{"compound": "reaction Ni(dmap)2* → Ni(dmap)* + dmap* on Ni/Si-terminated NiSi(111) precovered with 5.2 Cl per nm²", "system": "1.54 nm² cell, dmap: 1-dimethylamino-2-propoxide", "method": "harmonic transition-state theory on RPBE//rev-vdW-DF2", "remark": "the layer rearranges into a higher form than its reference, and a lower one may exist; the search may have missed a lower arrangement of the layer; a lower path may have been missed; may be too fast, as any rise to the separated fragments isn't counted", "log10(sr) at 300 °C, with sr the reactive sticking coefficient without blocking by the layer": -9.6}
{"compound": "the reaction AlH(CH3)2* → Al(CH3)2* + H* on Al-terminated γ-TiAl(110) precovered with 7.3 I per nm²", "system": "1.37 nm² cell", "method": "harmonic transition-state theory on r2SCAN+rVV10//rev-vdW-DF2", "remark": "the same calculation in rev-vdW-DF2 missed its lab check on clean surfaces' barriers; the layer has a lower arrangement that the search missed; the surface itself rearranges; counts from the reactant's rearranged layer; the search may have missed a lower arrangement of the layer; may include a further rebuilding of the surface; the barrier may be too low, as DFT didn't follow the whole path; any barrier to entering the layer is left out; the slab's lower magnetic state isn't used", "log10(sr) at 300 °C, with sr the reactive sticking coefficient without blocking by the layer": -0.1}
{"compound": "RuCl4* → RuCl3* + Cl* on RuAl(100), Al-terminated, 2.8 CH3CH(CH2)CH3 nm⁻² precoverage", "system": "A = 1.07 nm²", "method": "harmonic transition-state theory on optB88-vdW//rev-vdW-DF2", "remark": "the same calculation in rev-vdW-DF2 missed its lab check on clean surfaces' barriers; may be too fast, as any rise to the separated fragments isn't counted", "log10(sr) at 300 °C, with sr the reactive sticking coefficient without blocking by the layer": 0.0}
{"compound": "dissociation of adsorbed HCHO into adsorbed CH2 and O on the Ir(111) surface precovered with 1.9 MeCp ligands per nm²", "system": "A = 1.61 nm²", "method": "harmonic transition-state theory on rev-vdW-DF2", "remark": "this method missed its lab check on clean surfaces' barriers; any barrier to entering the layer is left out", "log10(sr) at 300 °C, with sr the reactive sticking coefficient without blocking by the layer": -4.4}
{"compound": "the reaction Si2H6* → 2 SiH3* on Mo(110) precovered with 2.3 (Cp) per nm²", "system": "1.75 nm² cell", "method": "harmonic transition-state theory on optB88-vdW//rev-vdW-DF2", "remark": "the same calculation in rev-vdW-DF2 missed its lab check on clean surfaces' barriers; the path may rise further; any barrier to entering the layer is left out; only an estimate, as no saddle converged", "log10(sr) at 300 °C, with sr the reactive sticking coefficient without blocking by the layer": -0.1}
{"compound": "reaction Co(Me-amd)2* → Co(Me-amd)* + Me-amd* on Si-terminated CoSi2(111) precovered with 5.4 CH3 per nm²", "system": "1.49 nm² cell, Me-amd: N,N'-dimethylacetamidinate", "method": "harmonic transition-state theory on r2SCAN+rVV10//rev-vdW-DF2", "remark": "the same calculation in rev-vdW-DF2 missed its lab check on clean surfaces' barriers; the barrier may be far too high, as the path may not begin at the reactant's lowest pose; the surface itself rearranges; the barrier may be far too high, as the top wasn't joined to the reactant; no saddle, as the path falls straight to the products; may be too fast, as any rise to the separated fragments isn't counted; may be bound too weakly, as this method favours another spin", "log10(sr) at 300 °C, with sr the reactive sticking coefficient without blocking by the layer": 0.0}
{"compound": "conversion of adsorbed NH3 to adsorbed NH2 plus adsorbed hydrogen on Ru(0001) covered beforehand by 1.3 COD per nm²", "system": "1.59 nm² cell, cod: 1,5-cyclooctadiene", "method": "harmonic transition-state theory on rev-vdW-DF2", "remark": "this method missed its lab check on clean surfaces' barriers; any barrier to entering the layer is left out", "log10(sr) at 300 °C, with sr the reactive sticking coefficient without blocking by the layer": -3.5}
{"compound": "reaction Co(iPr-dad)2* → Co(CH3CH(CH3)NCHCNCH(CH3)CH3)(iPr-dad)* + H* on Co/Si-terminated CoSi(100) precovered with 1.9 N(CH3)2 per nm²", "system": "1.56 nm² cell, iPr-dad: 1,4-diisopropyl-1,4-diazabutadiene", "method": "harmonic transition-state theory on RPBE//rev-vdW-DF2", "remark": "any barrier to entering the layer is left out; may be too fast, as any rise to the separated fragments isn't counted", "log10(sr) at 300 °C, with sr the reactive sticking coefficient without blocking by the layer": -31.1}
{"compound": "dissociation of adsorbed SiHCl3 into adsorbed SiCl3 and H on the Si-terminated C54-TiSi2(111) surface precovered with 8.8 CH3/nm²", "system": "A = 1.36 nm²", "method": "harmonic transition-state theory on rev-vdW-DF2", "remark": "this method missed its lab check on clean surfaces' barriers; the barrier may be too high, as the path starts above the reactants' lowest state; the surface itself rearranges; the layer rearranges into a higher form than its reference, and a lower one may exist; may include a further rebuilding of the surface; a lower path, on which other bonds change too, may exist; the barrier may be too low, as DFT didn't follow the whole path; may be too fast, as any rise to the separated fragments isn't counted", "log10(sr) at 300 °C, with sr the reactive sticking coefficient without blocking by the layer": -13.5}
{"compound": "the reaction Rh(hfac)(CO)2* → Rh(CF3C(O)CC(CF3)O)(CO)2* + H* on Rh(111) precovered with 10.2 Si per nm²", "system": "1.57 nm² cell, hfac: hexafluoroacetylacetonate", "method": "harmonic transition-state theory on RPBE//rev-vdW-DF2", "remark": "the barrier may be too high, as the path starts above the reactants' lowest state; the surface itself rearranges; may be too fast, as any rise to the separated fragments isn't counted", "log10 of the reactive uptake coefficient per gas-surface collision at T = 300 °C": -2.1}
{"compound": "surface reaction TaBr5* → TaBr4* + Br* over Al-terminated Al3Ta(110) with a preadsorbed Br density of 7.2 per nm²", "system": "A = 1.4 nm²", "method": "harmonic transition-state theory on RPBE//rev-vdW-DF2", "remark": "the layer has a lower arrangement that the search missed; the surface itself rearranges; the layer rearranges into a higher form than its reference, and a lower one may exist; may include a further rebuilding of the surface; only an estimate, as no saddle converged; may be too fast, as any rise to the separated fragments isn't counted", "log10(sr) at 300 °C, with sr the reactive sticking coefficient without blocking by the layer": -19.9}
{"compound": "elementary step SiH3CH3* → SiH2CH3* + H* on the Si termination of TaSi2(10-12) at 15.7 nm⁻² F precoverage", "system": "A = 1.53 nm²", "method": "harmonic transition-state theory on optB88-vdW//rev-vdW-DF2", "remark": "the same calculation in rev-vdW-DF2 missed its lab check on clean surfaces' barriers; the layer has a lower arrangement that the search missed; the surface itself rearranges; counts from the reactant's rearranged layer; the search may have missed a lower arrangement of the layer; may include a further rebuilding of the surface; any barrier to entering the layer is left out", "log10(sr) at 300 °C, with sr the reactive sticking coefficient without blocking by the layer": -5.9}
{"compound": "reaction HF* → F* + H* on Ru/Si-terminated CsCl-type RuSi(110) precovered with 14.4 F per nm²", "system": "A = 0.97 nm²", "method": "harmonic transition-state theory on r2SCAN+rVV10//rev-vdW-DF2", "remark": "the same calculation in rev-vdW-DF2 missed its lab check on clean surfaces' barriers; the layer has a lower arrangement that the search missed; the surface itself rearranges; counts from the reactant's rearranged layer; the search may have missed a lower arrangement of the layer; may include a further rebuilding of the surface; the layer is metastable", "log10(sr) at 300 °C, with sr the reactive sticking coefficient without blocking by the layer": -11.1}
{"compound": "reaction Cu(hfac)2* → Cu(CF3C(O)CC(CF3)O)(hfac)* + H* on Al-terminated θ-CuAl2(001) precovered with 10.9 H per nm²", "system": "1.83 nm² cell, hfac: hexafluoroacetylacetonate", "method": "harmonic transition-state theory on RPBE//rev-vdW-DF2", "remark": "the barrier may be too high, as the path starts above the reactants' lowest state; the surface itself rearranges; the layer rearranges into a higher form than its reference, and a lower one may exist; a lower path, on which other bonds change too, may exist; may be too fast, as any rise to the separated fragments isn't counted; further bonds break past the saddle", "log10(sr) at 300 °C, with sr the reactive sticking coefficient without blocking by the layer": -25.9}
{"compound": "bond cleavage in MoO2Br2* forming MoO2Br* + Br* on Si-terminated tetragonal MoSi2(112) after preadsorption of 6.5 Br atoms nm⁻²", "system": "A = 1.24 nm²", "method": "harmonic transition-state theory on rev-vdW-DF2", "remark": "this method missed its lab check on clean surfaces' barriers; the layer has a lower arrangement that the search missed; the surface itself rearranges; no saddle, and the path may rise further; may be too fast, as any rise to the separated fragments isn't counted", "log10(sr) at 300 °C, with sr the reactive sticking coefficient without blocking by the layer": 0.0}
{"compound": "reaction AlH3(N(CH3)3)* → AlH2(N(CH3)3)* + H* on Al/Ni-terminated NiAl(110) precovered with 2.4 dmap per nm²", "system": "1.64 nm² cell, dmap: 1-dimethylamino-2-propoxide", "method": "harmonic transition-state theory on optB88-vdW//rev-vdW-DF2", "remark": "the same calculation in rev-vdW-DF2 missed its lab check on clean surfaces' barriers; the layer has a lower arrangement that the search missed; any barrier to entering the layer is left out; may be too fast, as any rise to the separated fragments isn't counted", "log10(sr) at 300 °C, with sr the reactive sticking coefficient without blocking by the layer": 0.0}